DFT results

We ran r²SCAN on CaAuAs (space group I41md) and found that its heat of formation is -0.9 eV per atom.
We ran HSE06 on Sc3Ga2Al2N7 (space group R3m, no. 160) (+1.2% uniaxial strain along [11-20]) and found that its calculated min. direct gap is 2.481 eV, its reciprocal of the direction-averaged inverse hole effective mass is 0.573 m₀, its strain energy per atom is 1.703 meV per atom and its σ (uniaxial, tension positive) is 4.569 GPa.
When MnS (space group I-4m2, no. 119) is calculated with LDA, the calculated E_g is 0.0 eV.
When Cr2TaMoC4 (space group Pmm2, no. 25) (+1.5% uniaxial strain along [010]) is calculated with N12, the calculated E_g is 0.0 eV.
When FePd2Ni (space group P2/m, no. 10) is calculated with vdW-DF-C09, the mean density of states in a window of roughly ±0.2 eV centred on E_F is 0.988 states/eV per atom, the average Fermi velocity is 2.978 10⁵ m/s, the spin polarisation of the electronic states near the Fermi level is -70.29 %, the Voigt–Reuss–Hill shear modulus is 82.05 GPa, the polycrystalline Young's modulus (Hill) is 217.9 GPa and the highest spin moment of any atom is 2.986 μB.
When Ag7Ga2 (space group P-3m1, no. 164) (+2% uniaxial strain along [0001], other dimensions held) is calculated with PBEsol, the mean density of states in a window of roughly ±0.2 eV centred on E_F is 0.268 states/eV per atom and the σ (uniaxial, tension positive) is 2.901 GPa.
When Ag2SiTe3 (space group Imm2, no. 44) (-0.75% uniaxial strain along [100]) is calculated with PET-MAD-S 1.6 (machine-learned potential), the strain energy per atom is 0.252 meV per atom and the σ (uniaxial, tension positive) is -0.279 GPa.
We ran LDA on Sr2CuPd3P4 (space group P-4m2, no. 115) (+3% biaxial strain in the (001) plane, other dimensions held) (remark: doubtful) and found that its mean density of states in a window of roughly ±0.2 eV centred on E_F is 0.409 states/eV per atom.
When Sr2CrNbO6 (space group Fm-3m, no. 225) (spins alternating (111) planes) is calculated with PBEsol, the highest spin moment of any atom is 2.518 μB and the energy referenced to the state obtained from a ferromagnetic (FM) initial guess is -83.57 meV per Cr atom.
When HfFeAl5 (space group P4/mmm) (-3.6% biaxial strain in the (110) plane) is calculated with r²SCAN, the lattice strain Δd/d_0 of the (110) planes is 2.939 %.
When VSSe (space group Cm) (spins ferromagnetic) is calculated with rev-vdW-DF2, the heat of formation is -0.9 eV per atom.
When Li2TlGaSe4 (space group Ama2, no. 40) is calculated with r²SCAN, the electron effective mass is 0.11 m₀.
When HfCrNb2C4 (space group C2/m, no. 12) (spins ferromagnetic) is calculated with r²SCAN, the magnetic moment per atom is 0.3 μB per atom.
We ran PBEsol on Ti2Co4GaAl (space group P4/mmm, no. 123) (P4/mmm order with 67% unlike pairs) and found that its magnetic moment per atom is 0.2 μB per atom.
We ran PET-OMat-S (machine-learned potential) on ZrMoWN3 (space group Imm2) and found that its average volume per atom is 11 Å³/atom.
When Hf3TiP4 (space group P3m1) is calculated with PBEsol, the average volume per atom is 17 Å³/atom.
When CrPt5 (space group Pm, no. 6) (on the lattice of CrAu5) is calculated with BEEF-vdW, the mean density of states in a window of roughly ±0.4 eV centred on E_F is 1.368 states/eV per atom and the highest spin moment of any atom is 3.031 μB.
When AgCuHgSiSe4 (space group I-4, no. 82) is calculated with PET-OMAD-S (machine-learned potential), the lowest zone-centre optic mode frequency (negative when imaginary) is 28.89 cm⁻¹.
We ran HSE06 on FeSi-type CrGe (at 6 GPa) and found that its calculated E_g is 0.0 eV.
As measured, MnB2 (P6/mmm) has a saturation moment per atom of 0.19 μB (per Mn atom, corrected for Mn3B4 impurity). When MnB2 (space group P6/mmm, no. 191) is calculated with r²SCAN (remark: not the ground state), the magnetic moment per atom is 1.0 μB per atom.
When CaVSe3 (space group Pnma) is calculated with PBEsol, the magnetic moment per atom is 0.2 μB per atom.
When B5AlN4P2 (space group R3, no. 146) (+0.5% biaxial strain in the (0001) plane) is calculated with rSCAN, the average volume per atom is 9 Å³/atom.
When CuRhF6 (space group P-3, no. 147) is calculated with PBEsol (remark: doubtful), the average volume per atom is 12 Å³/atom.
We ran HSE06 on MgZnSe2 (space group Pmm2) and found that its average volume per atom is 25 Å³/atom.